CH3CH2I* → C2H5* + I* on Mo(110) precovered with 2.9 (CH3)3CN/nm², 1.75 nm² of surface per periodic cell | RPBE//rev-vdW-DF2 | Ea,rev (from separately adsorbed products): 1.94 eV
the reaction SiH4* → SiH3* + H* on Si-terminated Mo3Si(110) precovered with 17.7 Si per nm², 1.35 nm² cell | rev-vdW-DF2 (remark: this method missed its lab check on clean surfaces' barriers; the surface itself rearranges; the layer rearranges into a lower form than its reference; the saddle has no imaginary mode on a rigid slab; the search may have missed a lower arrangement of the layer) | Ea,rev (from separately adsorbed products): 1.29 eV
HCHO* → HCO* + H* on Ru(0001) precovered with 5.9 CH3/nm², 1.02 nm² of surface per periodic cell | rev-vdW-DF2 (remark: this method missed its lab check on clean surfaces' barriers; an adsorbed state may be short-lived) | Ea,rev (from separately adsorbed products): 0.66 eV
reaction H2* → 2 H* on Ru/Si-terminated CsCl-type RuSi(110) precovered with 14.4 Si per nm², 0.97 nm² of surface per periodic cell | rev-vdW-DF2 (remark: this method missed its lab check on clean surfaces' barriers; the surface itself rearranges) | Ea,rev (from separately adsorbed products): 1.32 eV
Cl elimination from adsorbed SiH2Cl2 to adsorbed SiH2Cl on Si-terminated CoSi2(111) already carrying 9.0 Cl/nm², 1.12 nm² of surface per periodic cell | optB88-vdW//rev-vdW-DF2 (remark: the same calculation in rev-vdW-DF2 missed its lab check on clean surfaces' barriers; the surface itself rearranges; the layer rearranges into a higher form than its reference, and a lower one may exist; the barrier may be too high, as the path starts above the reactants' lowest state; may include a further rebuilding of the surface) | Ea,rev (from separately adsorbed products): 2.19 eV
the reaction H2O2* → 2 OH* on Ir(111) precovered with 1.9 hfac per nm², 1.61 nm² cell, hfac: hexafluoroacetylacetonate | optB88-vdW//rev-vdW-DF2 (remark: the same calculation in rev-vdW-DF2 missed its lab check on clean surfaces' barriers; the layer rearranges into a higher form than its reference, and a lower one may exist; the saddle has no imaginary mode on a rigid slab; the saddle is mainly another motion than the bond's breaking) | Ea,rev (from separately adsorbed products): 2.26 eV